YSc2Fe (P2_1/m)
functional: r2SCAN
Y 4d orbital occupancy per atom: 2.3
occupied Y 4d band centre relative to E_F: -1.37 eV
Sc 3d orbital occupancy per atom: 1.8
occupied Sc 3d band centre relative to E_F: -1.22 eV
Fe 3d orbital occupancy per atom: 6.9
occupied Fe 3d band centre relative to E_F: -2.20 eV

Ag8Zn3In2 (P2/m)
functional: r2SCAN
Ag 4d orbital occupancy per atom: 9.8
occupied Ag 4d band centre relative to E_F: -5.09 eV
Zn 3d orbital occupancy per atom: 10
occupied Zn 3d band centre relative to E_F: -7.68 eV
In 5s orbital occupancy per atom: 1.3
occupied In 5s band centre relative to E_F: -5.76 eV